Simulation summary

With PBE0-D3(BJ)//ωB97X-D3(BJ), we obtain for the gas-phase formation of TaH<sub>3</sub>I<sub>2</sub> and AlH<sub>2</sub>I from TaH<sub>2</sub>I<sub>3</sub> and AlH<sub>3</sub> via ligand exchange (remark: not checked against measurements) a ΔH<sub>rxn</sub> at 298 K of 5.2 kJ/mol.
Calculations on an In atom (with a share of the trapped electrons; neighbours O at 2.06, 2.16 and 2.19 Å; nearest metal Ga at 2.66 Å; 1.88 Å from the defect) at an O vacancy holding one H (charge -1; as H on metal; the missing O was bonded to 1 In, 1 Ga and 1 Zn; nearest metals Ga at 1.5 Å, In at 1.9 Å, Zn at 2.4 Å, Ga at 3.4 Å and Ga at 3.6 Å) in amorphous 2:1:1 indium-gallium-zinc oxide with HSE06 ΔSCF on r²SCAN geometries (remark: not checked against measurements; a learned potential made the glass; it may ionize in a larger cell; metals trap two of the electrons, and in HSE06 such forms are almost never as stable as charge +1; without the cell's charged background, about 0.2 eV higher per unit of positive charge) yield an In 3d chemical shift in binding energy, referenced to the average of all In sites in the defect-free film of -0.56 eV.
With HSE06 hybrid DFT, we obtain for a substitutional barium impurity at the zirconium site in ordered Hf<sub>0.5</sub>Zr<sub>0.5</sub>O<sub>2</sub> (P2<sub>1</sub>) (chemically ordered alloy) (remark: this charge state isn't settled) a shortest Ba–O separation, defect charge -2 of 2.32 Å and an off-center displacement of Ba (charge state -2) of 0.16 Å.
With RPBE//rev-vdW-DF2, we obtain for CHNH* → HCN* + H* on D0₂₃-ZrAl<sub>3</sub>(110), Al-terminated a forward activation barrier from the adsorbed reactant of 1.28 eV.